MnFe7 (Cmmm), (010) biaxial strain, ε = +0.5% / PBEsol / largest Mn–ligand distance in the first coordination shell: 2.418 Å / strain perpendicular to the (010) plane: -0.405 %
MnCoPd2 (Pmmm), (100) biaxial strain, ε = -1.2% / PBE / largest Mn–ligand distance in the first coordination shell: 2.797 Å / strain perpendicular to the (100) plane: 0.967 %
FeMnPdNi (Pmmm), -2% uniaxial strain parallel to [010] / PBE / largest Mn–ligand distance in the first coordination shell: 2.669 Å / average transverse strain: 0.744 %
MnFe2Co8Ni (Cmm2), (001) biaxial strain, ε = -3.6% / PBE / largest Mn–ligand distance in the first coordination shell: 2.578 Å / strain perpendicular to the (001) plane: 4.180 %
MnNi (Amm2), +1% uniaxial strain parallel to [010] / PBEsol / largest Mn–ligand distance in the first coordination shell: 2.532 Å / average transverse strain: -0.233 %
LiMnRhO4 (Imma) / PBEsol / largest Mn–ligand distance in the first coordination shell: 1.922 Å
MnCoPdNi (Pmm2) / PBEsol / largest Mn–ligand distance in the first coordination shell: 2.788 Å
MnVO4 (Cmcm), -3% uniaxial strain parallel to [100] / LDA / largest Mn–ligand distance in the first coordination shell: 1.900 Å / average transverse strain: 1.354 %
TaMnGe4 (C2/m), -1.2% uniaxial strain parallel to [010] / PBEsol / largest Mn–ligand distance in the first coordination shell: 2.844 Å / average transverse strain: 0.376 %
thortveitite-type Mn2P2O7, (100) biaxial strain, ε = +0.5% / LDA / largest Mn–ligand distance in the first coordination shell: 2.259 Å / strain perpendicular to the (100) plane: -0.408 %
MnHfO2Br2 (Pmm2) / rev-vdW-DF2 / largest Mn–ligand distance in the first coordination shell: 2.509 Å
Mn2AlSb (P21), +0.8% biaxial strain in the (100) plane / PBE / largest Mn–ligand distance in the first coordination shell: 3.164 Å / strain perpendicular to the (100) plane: -0.611 %